crystal & symmetry & theory & elastic constant C11 [GPa] & elastic constant C12 [GPa] & elastic constant C13 [GPa] & elastic constant C33 [GPa] & elastic constant C44 [GPa] \\
\hline
PdNiGe2 & P4mm, tetragonal & SevenNet-l3i5 (machine-learned potential) & 117.2 & 132.0 & 129.2 & 229.9 & 28.47 \\